MS2 predicts that Ru₃Al₄ in R3̄m has a DOS within ~0.2 eV of EF of 0.393 states/eV per atom.
AM05 gives VIrCoGa in F4̄3m a DOS within ~0.2 eV of EF of 0.592 states/eV per atom, a Fermi-surface average of vF of 1.717 10⁵ m/s, a DOS spin polarization near EF of 90.67 % and a largest local magnetic moment (spin contribution) of 1.333 μ_B.
rMS-RPBEl gives Mo₅Ni₄ in I4/mmm a DOS within ~0.2 eV of EF of 0.890 states/eV per atom.
optB88-vdW predicts that HfNi₄Zn₂Ge in P4/mmm has a DOS within ~0.2 eV of EF of 0.590 states/eV per atom.